Calculated properties

## Ti3NbGe8 (C222), neutral Ge-on-Ti antisite (site 1 of 2), 24-atom cell
r²SCAN+SOC results
electronic DOS in a window of about ±0.4 eV centered on the Fermi energy: 0.363 states/eV per atom